Simulation summary

DFT (PBEsol) gives GdPdTl(101̄0) [P6̄2m] (slab thickness = 6.7 Å) a net spin moment of 2.4 μ_B/atom.
HISS gives the (001) surface of IrCo [I41/amd] (9.3 Å film) a net spin moment of 1.1 μ_B/atom.
HSE06 hybrid DFT gives VTl₂F₄ [I4/mmm] a net spin moment of 0.4 μ_B/atom.
r2SCAN meta-GGA gives CuPbF₆ [R3̄] a net spin moment of 0.1 μ_B/atom.
DFT (PBEsol) gives a (110) slab of MgMnAu₂ (thickness ≈ 9 Å, Cd substituted for the outermost Mg) a net spin moment of 1.0 μ_B/atom.
DFT (PBEsol) gives the (110) surface of NbMnCoGa [F-43m] (8.3 Å film) a net spin moment of 0.5 μ_B/atom.
DFT (PBEsol) gives FeW₃B₄ [Pc] a net spin moment of 0.1 μ_B/atom.
LAK predicts that VO2 [C2/m] has a net spin moment of 0.3 μ_B/atom.
TASK predicts that Fe₂Co₂Al(0001) [R3̄m] (slab thickness = 4.1 Å) has a net spin moment of 1.8 μ_B/atom.
DFT (PBEsol) gives a (101) slab of Ta₃WMn₂ (roughly 12 Å in thickness, corresponding to a {310} face of the cubic parent) a net spin moment of 0.2 μ_B/atom.
TM predicts that TiAlIr₂Co₈ [P4̄m2] has a net spin moment of 1.1 μ_B/atom.
DFT-LDA predicts that YMnFeSi₂ [I4̄m2] has a net spin moment of 0.5 μ_B/atom.